Simulation summary

[r2SCAN with HSE06 band edges] Ga deposited on Cd₂SeTe (001) (remark: this method failed a lab check: a barrier's change between two contacts on one III–V crystal; this method failed a lab check: a barrier's change between two nitrides or other such compounds on Si or Ge): n-type SBH = -0.09 eV
[r²SCAN] AuCo₃Sc₄ [No. 123], 197Au Mössbauer parameters: quadrupole splitting (QS) at the Au site = 0.11 mm/s, EFG tensor eigenvalue V_zz for Au = 1.04 ×10²¹ V/m², Au-site field-gradient asymmetry parameter = 0.00
[r²SCAN] HfTiAuIn [P4mm]: EFG tensor eigenvalue V_zz for Au = -24.4 ×10²¹ V/m², Au-site field-gradient asymmetry parameter = 0.00, magnitude of C_Q(Au) = 323 MHz, highest NQR transition frequency for Au = 161 MHz
[r²SCAN] amorphous Zr53N32P15 (remark: a learned potential made the glass): elastic modulus = 150.307 GPa
[r2SCAN+rVV10] Ga₂InSb₃ [No. 9]: one-dimensional rms displacement of In atoms at 0 K = 0.043 Å, one-dimensional rms displacement of Ga atoms at 0 K = 0.046 Å, one-dimensional rms displacement of Sb atoms at 0 K = 0.039 Å
[r²SCAN] AuMn₃Ti₄ [No. 123], 197Au Mössbauer parameters: quadrupole splitting (QS) at the Au site = -1.93 mm/s, EFG tensor eigenvalue V_zz for Au = -18.2 ×10²¹ V/m², Au-site field-gradient asymmetry parameter = 0.00
[r2SCAN+rVV10] Br₆Cu₂U [No. 15]: mean net atomic charge of Cu from Bader analysis = 0.50 e, mean net atomic charge of U from Bader analysis = 2.15 e, mean net atomic charge of Br from Bader analysis = -0.52 e
[HSE06] CsSe₃Sn [No. 2], substitutional I impurity at the Se site, site 2i at 0.34 0.21 0.95: (0/+) defect level above the top of the valence band = 1.59 eV, donor ionization energy (0/+) = 0.30 eV, acceptor ionization energy (−/0) = 1.64 eV, (−/0) defect level below the bottom of the conduction band = 0.25 eV
[r2SCAN with HSE06 band edges] Ca₇FNbO₁₇Si₄ [No. 7], O antisite on the F site: (0/+) defect level above the top of the valence band = 1.05 eV, donor ionization energy (0/+) = 4.53 eV, acceptor ionization energy (−/0) = 1.70 eV, (−/0) defect level below the bottom of the conduction band = 3.89 eV
[HSE06] Ce₃K₃MgS₈ [No. 166]: calculated E_g = 1.13 eV
[r2SCAN + spin-orbit coupling] ordered MgTe₀.₈Se₀.₂ [No. 156], mobile electrons: thermopower at 900 K for a doping level of 1e+18 cm⁻³ = -442 μV K⁻¹, thermopower at 900 K for a doping level of 1e+19 cm⁻³ = -245 μV K⁻¹, thermopower at 900 K for a doping level of 1e+20 cm⁻³ = -71 μV K⁻¹
[r²SCAN] Fe₃IrPt₄ [No. 51], 193Ir Mössbauer parameters: quadrupole splitting (QS) at the Ir site = 0.88 mm/s, EFG tensor eigenvalue V_zz for Ir = 4.98 ×10²¹ V/m², Ir-site field-gradient asymmetry parameter = 0.98
[r²SCAN] HfAu3 [Pmmn]: EFG tensor eigenvalue V_zz for Hf = 0.83 ×10²¹ V/m², Hf-site field-gradient asymmetry parameter = 0.02, magnitude of C_Q(Hf) = 67.2 MHz, highest NQR transition frequency for Hf = 14.4 MHz
[r2SCAN + spin-orbit coupling] NiRhPdPt [I-4m2]: m_L(Ni) with spins along the c direction = 0.066 μB, m_L(Rh) with spins along the c direction = 0.066 μB, m_L(Pd) with spins along the c direction = 0.010 μB, m_L(Pt) with spins along the c direction = 0.127 μB, m_orb(Ni) for M ∥ a = 0.057 μB, m_orb(Rh) for M ∥ a = 0.068 μB
[r2SCAN + spin-orbit coupling] Br₂Cl₄Rb₂Tc [No. 139]: m_L(Tc) with spins along the c direction = -0.027 μB, m_L(Br) with spins along the c direction = 0.005 μB, m_orb(Tc) for M ∥ a = 0.009 μB
[r²SCAN] VCrRhIr [Pmmm], 193Ir Mössbauer spectrum: quadrupole splitting (QS) at the Ir site = 1.61 mm/s, EFG tensor eigenvalue V_zz for Ir = 10.4 ×10²¹ V/m², Ir-site field-gradient asymmetry parameter = 0.15
[r2SCAN+rVV10] Bi₂O₂Te (112) on top of Bi₂O₃ (010): interface dipole (ID) = 0.67 eV
[r²SCAN] La8RuAg2C [P-1]: EFG tensor eigenvalue V_zz for Ru = -3.75 ×10²¹ V/m², Ru-site field-gradient asymmetry parameter = 0.56, magnitude of C_Q(Ru) = 41.7 MHz, highest NQR transition frequency for Ru = 11.9 MHz, EFG tensor eigenvalue V_zz for Ag = -4.38 ×10²¹ V/m², Ag-site field-gradient asymmetry parameter = 0.42
[r2SCAN + spin-orbit coupling] Mn2Ni3Rh3 [Pmmm]: magnetocrystalline anisotropy K = 0.39 MJ/m³, magneto-crystalline anisotropy energy E_MCA = 0.049 meV per magnetic atom
[r2SCAN+rVV10 with HSE06 band edges] Si (100) deposited on BiInO₃ (110) (remark: this method missed its lab check): CBO (film relative to the substrate) = -1.08 eV
[r²SCAN] Mg2ZrTi [P4mm]: elastic constant C12 = 1.5 GPa, elastic constant C66 = 4.1 GPa
[r2SCAN+rVV10] ClH₂HoO₂ [No. 11], at 300 K: heat-capacity-weighted anharmonic phonon linewidth as a percentage of frequency = 1.8
[r2SCAN + spin-orbit coupling] Te₃V₂ [No. 167]: magnetocrystalline anisotropy K = 4.96 MJ/m³, magneto-crystalline anisotropy energy E_MCA = 1.9 meV per magnetic atom, μ₀H_a = 33 T, magnetic hardness parameter κ = 6.63, upper limit of the energy product = 28 kJ/m³
[r2SCAN+rVV10] Cs₄I₁₃OsPr₆ [No. 12] (remark: 4f levels left out): calculated E_g = 0.20 eV
[r²SCAN] Sr3ScIrO6 [R-3c], 193Ir Mössbauer spectrum: quadrupole splitting (QS) at the Ir site = 0.71 mm/s, EFG tensor eigenvalue V_zz for Ir = 4.58 ×10²¹ V/m², Ir-site field-gradient asymmetry parameter = 0.00
[HSE06 + spin-orbit coupling] Fe₃H₂₂Mg₄Yb₄ [No. 215] (remark: The holes are so heavy that they may hop rather than move in bands, which the calculation assumes): undoped Seebeck coefficient at 900 K = -776 μV K⁻¹
[r²SCAN] Ag₂La₁₃ [No. 2]: EFG tensor eigenvalue V_zz for Ag = 2.49 ×10²¹ V/m², Ag-site field-gradient asymmetry parameter = 0.61
[r²SCAN] Zr2Ni2Pd2InAl [P-4m2]: elastic constant C44 = 35.0 GPa
[r2SCAN+rVV10 with HSE06 band edges] CuC₃NH₄I [No. 2], substitutional P impurity at the N site, in equilibrium with the phases into which the crystal would decompose: ΔE_f(q = 0) with the Fermi energy at the VBM = 0.05 eV
[r²SCAN] CoPt₂Ti₃ [No. 123]: EFG tensor eigenvalue V_zz for Pt = -9.64 ×10²¹ V/m², Pt-site field-gradient asymmetry parameter = 0.00
[r²SCAN] FeGe₂IrY [No. 119]: Fe-site field-gradient asymmetry parameter = 0.21, EFG tensor eigenvalue V_zz for Ir = 2.34 ×10²¹ V/m², Ir-site field-gradient asymmetry parameter = 0.14
[HSE06] FeS₃TlV [No. 11]: calculated smallest direct gap = 1.32 eV, calculated band gap in the presence of spin-orbit coupling = 1.24 eV